DFT results

Calculations on YIr₂O₆ in P3̄1m with HSE yield a max. abs. magnetic moment per Ir atom (within atomic spheres) of 0.67 μB and a max. abs. magnetic moment per O atom (within atomic spheres) of 0.17 μB.